DFT results

1. Hf$_2$N$_5$NbTi$_2$ (R-3m, #166): DFT-PBEsol E$_{form}$ -1.74 eV atom⁻¹